When Ti2Nb2C3N (space group R-3m) is calculated with DFT (r2SCAN), the compression modulus is 293 GPa.
When AlIr₂V₃O₁₂ (space group No. 44) is calculated with r²SCAN+U, the compression modulus is 113 GPa.
We ran r²SCAN+rVV10 on LiSb2 (space group Fm-3m) and found that its compression modulus is 50 GPa.
When Ba₃InAsP₂ (space group No. 64) is calculated with DFT (r2SCAN), the compression modulus is 41 GPa.